Calculated properties

Q: What does r2SCAN+rVV10 give for a surface Co atom (bonded to 9 Co, and to C of the adsorbate; 0.1 Å above the adsorbate-free surface's top heavy atom) beside intact adsorbed W(CO)6 on pristine cobalt (0001) substrate (coverage 1.19 × 10¹⁴ cm⁻²) (remark: at best metastable, as a reacted form is lower)?
A: The shortest Co-Co bond distance is 2.44 Å, the upper end of the Co–Co bond-length range is 2.51 Å and the Co–C bond length to the adsorbate is 1.84 Å.